Simulation summary

Compound, Space group, Theory, Result
Nb₄GaB, No. 124, r2SCAN meta-GGA, Nb 4d PDOS at EF (states/eV/Nb atom) 0.79; Ga 4s PDOS at EF (states/eV/Ga atom) 0.010; Ga 4p PDOS at EF (states/eV/Ga atom) 0.14; B 2p PDOS at EF (states/eV/B atom) 0.13
La₄Ti₅Si₄O₂₂, No. 12, r²SCAN+U, elastic constant C46 -3.0 GPa
BaPdN, No. 131, r2SCAN meta-GGA, product of resistivity and electron mean free path along the least favourable axis 276 ×10⁻¹⁶ Ω m²
K₂MnU₃O₁₁, No. 167, r²SCAN+U shifted to the HSE06 gap, refractive index for 589 nm light polarised normal to the c axis 2.23; c-axis refractive index at 589 nm 2.21
Li₂Cu₂PoO₆, No. 12, r2SCAN meta-GGA, energy separation to the next valence band of the same spin 0.05 eV
Rb₇NbAs₄, No. 31, r²SCAN+rVV10, occupation n_4p per Rb atom 6.0; occupied Rb 4p band centre relative to the VBM -12.17 eV; occupation n_4d per Nb atom 4.0; occupation n_4s per As atom 1.7; occupied As 4s band centre relative to the VBM -9.17 eV; occupation n_4p per As atom 4.4
Ba5CaMg6, Immm, r2SCAN meta-GGA, K0 18 GPa
Cs₂HfI₄Br₂, No. 12, r²SCAN+rVV10, occupied Br 4p band centre relative to the VBM -1.97 eV
HfNbZn6, P4/mmm, r2SCAN meta-GGA, intensity reflection coefficient at 450 nm 42 %; intensity reflection coefficient at 550 nm 39 %; intensity reflection coefficient at 633 nm 46 %; intensity reflection coefficient at 650 nm 48 %
C15H16INO, P-1, r²SCAN+rVV10, N quadrupolar coupling constant CQ (absolute value) 1.57 MHz; highest NQR transition frequency for N 1.26 MHz; principal component of the electric field gradient at the iodine site 2.48 ×10²¹ V/m²; I-site field-gradient asymmetry parameter 0.32; I quadrupolar coupling constant CQ (absolute value) 41.3 MHz; highest NQR transition frequency for I 12.1 MHz
CaY3Ni8, R3m, r2SCAN meta-GGA, elastic constant C11 187 GPa; elastic constant C12 92.3 GPa; elastic constant C13 86.6 GPa; elastic constant C33 195 GPa; elastic constant C44 40.8 GPa; elastic constant C14 -9.4 GPa
Pd₅Au₇, No. 12, r2SCAN meta-GGA, product of resistivity and electron mean free path along the least favourable axis 14.1 ×10⁻¹⁶ Ω m²